{"compound": "Cd2SnS2Se", "space_group": "P3m1", "method": "HSE", "formation energy [eV per atom]": -0.52}
{"compound": "SrMgAuGa", "space_group": "R3m", "method": "DFT-LDA", "formation energy [eV per atom]": -0.47}
{"compound": "ordered RbAuSe0.5Te0.25S0.25", "space_group": "Imm2", "method": "r²SCAN+SOC", "formation energy [eV per atom]": -0.83}
{"compound": "Ga3P2As", "space_group": "P3m1", "method": "GGA-PBEsol", "formation energy [eV per atom]": -0.37}
{"compound": "Sn4AsI3Br2", "space_group": "C2/m", "method": "GGA-PBEsol", "formation energy [eV per atom]": -0.58}
{"compound": "TiPtSi", "space_group": "P-62m", "method": "GGA-PBEsol", "formation energy [eV per atom]": -1.03}
{"compound": "In4Al2NSbAs4", "space_group": "Pm", "method": "GGA-PBEsol", "formation energy [eV per atom]": -0.10}
{"compound": "WAlS4", "space_group": "C2/m", "method": "r²SCAN", "formation energy [eV per atom]": -0.80}
{"compound": "Au2SbSn", "space_group": "Pm", "method": "HSE", "remark": "doubtful: it includes the strain energy of another functional's geometry", "formation energy [eV per atom]": -0.03}
{"compound": "SnPtTe4", "space_group": "Imma", "method": "LAK", "remark": "doubtful: it includes the strain energy of another functional's geometry", "formation energy [eV per atom]": -0.21}
{"compound": "WTiSi3C5", "space_group": "P3m1", "method": "SevenNet-l3i5 (machine-learned potential)", "formation energy [eV per atom]": 0.01}
{"compound": "Sr2HfO4", "space_group": "Pbam", "method": "SevenNet-l3i5+D3(BJ) (machine-learned potential)", "formation energy [eV per atom]": -3.27}